FeGeMg (P4/nmm, #129) by r2SCAN meta-GGA -> net magnetization 0.84 μB/atom